DFT results

With DFT (PBE), we obtain for RhNiAl2 [P4/mmm, No. 123] (remark: without LO-TO splitting) a highest optical phonon frequency at Γ of 388 cm-1.
With PBEsol+SOC, we obtain for PbSi4CGe4 [Cm, No. 8] a calculated VBM–CBM gap of 0.00 eV.
With DFT (PBE), we obtain for rutile-type tungsten(IV) oxide a lowest q = 0 optical phonon frequency ν_opt (minus sign if imaginary) of 142.9 cm-1.
Calculations on Nb6PtPd [P4/mmm, No. 123] with WC yield a D(E) averaged from about 0.2 eV below to about 0.2 eV above EF of 1.008 states/eV per atom.
Calculations on Ni2AlFe [P4/mmm] (on the lattice of Ni2MnFe) with r2SCAN meta-GGA yield a D(E) averaged from about 0.2 eV below to about 0.2 eV above EF of 0.541 states/eV per atom, a Fermi-surface average of vF of 4.188 10⁵ m/s, a spin polarization near the Fermi level of -40.74 % and a max. atomic spin moment ms of 3.080 μ_B.
Calculations on NiNaF3 [Pm-3m, No. 221] with MACE-MPA-0 (machine-learned potential) yield a K0 of 87 GPa.
With DFT (PBE), we obtain for ordered Sn0.75Ge0.25O2 [C2/m, No. 12] (-1.6% strain applied along the [010] axis) a directional harmonic mean hole mass ⟨1/mh*⟩⁻¹ of 1.558 m₀.
Calculations on a sheet of HfZrSiGeTe8 (+2% uniaxial strain along a shortest lattice vector) with r2SCAN meta-GGA (remark: doubtful) yield an E_vac − E_CBM of 4.04 eV.
With DFT (PBE), we obtain for CrMnS2 [Imm2, No. 44] a density of 4.546 g cm⁻³, a mean nearest-neighbour distance of 2.467 angstrom, a lattice constant a of 3.534 angstrom, a length of lattice vector b of 11.46 angstrom, a cell parameter along the c axis of 6.168 angstrom and an avg. NN distance at the S site (6 neighbors) of 2.501 angstrom.
Calculations on Rh3Pb2S2 [R-3m, No. 166] with SCAN (remark: doubtful: it includes the strain energy of another functional's geometry) yield a ΔEf of -0.45 eV/atom.
With r2SCAN meta-GGA, we obtain for K2ZrWO6 [P4/mmm, No. 123] (under 9 GPa pressure) a D(E) averaged from about 0.2 eV below to about 0.2 eV above EF of 0.091 states/eV per atom.
With DFT (PBE), we obtain for Ga3P2As [Cc] (-3% biaxial strain in the (001) plane) (remark: doubtful) an average electron effective mass of 0.08 m₀.